Li8BaPt4 (I4/mmm), (211) surface; r²SCAN; surface energy 0.79 J/m2
KTiIO6 (P312), (0001) surface; r²SCAN+rVV10; semilocal ionisation energy 5.64 eV; semilocal electron affinity 3.06 eV
bismuth copper oxysulfide (P4/nmm, No. 129), (101) face; r²SCAN; surface energy 0.54 J/m2
Ga4Mn (Im-3m, No. 229), (321) face; r²SCAN; work function 4.31 eV
N10Sc2Zr7 (P6_3/mmc, No. 194), face: (0 0 1); r²SCAN; surface energy of the lowest termination of (001) 0.33 J/m²; work function of the lowest termination of (001) 5.70 eV
AgAu3InPd5 (C2/m, No. 12); r²SCAN; volume 16.3 Å³/atom
CInNb2S2 (R-3m, No. 166); r²SCAN; volume 17.9 Å³/atom
Cu2SeTe2 (P-1, No. 2), (1-11) face; r²SCAN; surface energy 0.18 J/m2
Fe5Sn2B (I4/mcm); r²SCAN; density 7.97 g/cm³; energy above competing phases 276 meV/atom; cohesive energy 4.32 eV/atom; states at Fermi level 0.51 per eV per atom
Sc3Co4Al8 (Fm-3m); r²SCAN; bulk modulus 125 GPa
plutonyl(VI) sulfate (C2/m, No. 12); r²SCAN+rVV10; volume 14.7 Å³/atom
CaCeV2O8 (I-4m2); HSE06; theoretical band gap 3.35 eV
Ba24SbN7F24 (Cm), (20-1) surface; r²SCAN; surface energy 0.25 J/m2
LaPd2 (P-62m, No. 189); r²SCAN; density 9.07 g/cm³; energy above competing phases 51 meV/atom; cohesive energy 4.85 eV/atom; states at Fermi level 0.45 per eV per atom
AuNaS4Sr4 (Cmcm, No. 63); r²SCAN; volume 26.9 Å³/atom
Mo3O8Zn2 (P6_3mc, No. 186), (10-10) face; r²SCAN; work function 4.10 eV; vs experiment: Mo3O8Zn2 (P63mc): work function = 4.6 eV (n-type, polycrystalline film, UPS)
TlIn2F7 (Immm), (101) surface, another cut; r²SCAN+rVV10 (remark: may be polar); surface energy 1.05 J/m2
sodium digermanate (Pbca, No. 61); r²SCAN; net moment 0.00 μB/atom
Os10Sc5Ta3Zr2 (I4/mmm, No. 139), (102) face; r²SCAN; surface energy 3.01 J/m2
Dy3ThRu3 (R3m); r²SCAN; energy of formation -0.46 eV/atom
calcium tetrafluoroborate (I-4m2, No. 119); r²SCAN; density 2.65 g/cm³; energy above competing phases 25 meV/atom; cohesive energy 5.39 eV/atom
Ba2O9Sr3 (C2/m, No. 12); HSE06; theoretical least direct gap 4.29 eV; theoretical band gap with spin-orbit coupling 4.27 eV
SiPN3 (Cc), B on Si's site; the study of a defect (r²SCAN, against HSE06's band edges, with one trapped carrier's self-interaction removed); defect's formation energy in mid-gap, under the growth that favours it 0.90 eV
AsInTe3 (P2_1/m, No. 11); HSE06; theoretical least direct gap 0.48 eV; theoretical band gap with spin-orbit coupling 0.09 eV
GeS (Ama2); r²SCAN+rVV10; density 4.02 g/cm³; energy above competing phases 43 meV/atom; cohesive energy 3.83 eV/atom; vs experiment: GeS (Pnma): cohesive energy = 715 kJ/mol (heats of formation); GeS (amorphous): density = 3.31 g/cm³ (freshly precipitated powder)
Ba2H4LiLuO2 (P4/mmm, No. 123); r²SCAN; energy of formation -1.62 eV/atom
CaMn3O6 (P2_1/c, No. 14); r²SCAN+U; largest atomic moment 3.32 μB; magnetisation 0.00 T; lead of parallel spins over the best other order -13 meV per magnetic atom
CoGa5O9 (C2/m); HSE06; theoretical least direct gap 4.17 eV
AlOsRu6Ti6 (R-3m, No. 166); r²SCAN; bulk modulus 233 GPa
NbO5V (Pnma, No. 62), (100) face; r²SCAN; ionization energy 8.55 eV
AlGaNi2Si (P3m1, No. 156); r²SCAN; density 6.22 g/cm³; energy above competing phases 13 meV/atom; cohesive energy 4.58 eV/atom; states at Fermi level 0.24 per eV per atom
N2TeZr2 (I4/mmm, No. 139); HSE06; theoretical least direct gap 1.85 eV; theoretical band gap with spin-orbit coupling 0.33 eV